Calculated properties

r2SCAN gives a (11-20) slab of LiBaBi (No. 194) (slab thickness = 12.4 Å) an electron affinity of 2.7 eV.
PBEsol predicts that the (100) surface of Ca2Zr3O8 (C2/m) (5.2 Å film) has an electron affinity of 0.9 eV.
vdW-DF2 predicts that a (101) slab of T-yttrium niobate (slab thickness = 14.0 Å) has an electron affinity of 2.3 eV.
r2SCAN+D3(BJ) gives an ultrathin sheet of CaFAt (No. 129) (layer count 3) an electron affinity of 2.2 eV.
PBEsol predicts that a (001) slab of titanium orthosilicate (TiSiO4) (No. 113) (slab thickness = 11.4 Å) has an electron affinity of 3.5 eV.
HSE06 predicts that the (001) surface of AmI2 (P21/c) (15.2 Å film) has an electron affinity of 2.3 eV.
sX-LDA gives the (100) surface of ScTaO4 (Pmn21) (7.8 Å film) an electron affinity of 2.9 eV.
r2SCAN predicts that the (101) surface of CdTe (P42/mnm) (11.9 Å film) has an electron affinity of 3.8 eV. When CdTe (zinc blende, F-43m) is measured, the electron affinity is 4.3 eV.
r2SCAN+SOC gives a (11-20) slab of Zr2N2Te (No. 194) (slab thickness = 3.7 Å) an electron affinity of 4.5 eV.
HISS gives a (11-20) slab of SrAgBi (No. 186) (slab thickness = 9.8 Å) an electron affinity of 3.3 eV.
r2SCAN predicts that a (11-20)-oriented film of HfTe (around 7 angstroms thick, outermost tellurium swapped out for sulfur) has an electron affinity of 3.4 eV.
WC predicts that the (11-20) surface of InAl4P3Sb2 (R3m) (8.2 Å film) has an electron affinity of 4.0 eV.
HSEsol+SOC predicts that a (001)-oriented film of CuBiO3 (~13 Å thick, indexed on the ordered crystal's axes, outermost Bi replaced by Sb) has an electron affinity of 5.4 eV.
PBEsol gives an ultrathin sheet of AsSeCl an electron affinity of 4.6 eV.
r2SCAN gives a sheet of SnZrO3 (R-3) (2 layers) an electron affinity of 2.5 eV.
HSE12 predicts that a (110) slab of Zn2PAt (No. 122) (slab thickness = 6.3 Å) has an electron affinity of 3.4 eV.
r2SCAN+D3(BJ) predicts that a (100) slab of Rb3AuSn4 (No. 59) (slab thickness = 10.6 Å) has an electron affinity of 2.9 eV.
HSE06+D3 predicts that an ultrathin sheet of SnGeSe4 (No. 11) (1L nanosheet) has an electron affinity of 5.3 eV.
r2SCAN predicts that a (100) slab of BaSF (No. 12) (slab thickness = 8.8 Å) has an electron affinity of 0.9 eV.
PBEsol gives a (110) slab of Al2SiTe (No. 122) (slab thickness = 10.5 Å) an electron affinity of 4.6 eV.
HSEsol+SOC gives a (11-20) slab of InGa3PAs3 (No. 160) (slab thickness = 10.1 Å) an electron affinity of 4.0 eV.
HSE06 gives a (001) slab of barium molybdate (BaMoO4) (No. 11) (slab thickness = 7.5 Å) an electron affinity of 1.0 eV.
HSE06 gives the (110) surface of SnGe2Se2Te (Cmc21) (5.7 Å film) an electron affinity of 3.3 eV.
r2SCAN predicts that a (010) slab of Hg2Zn3Te5 (No. 8) (slab thickness = 8.8 Å) has an electron affinity of 3.8 eV.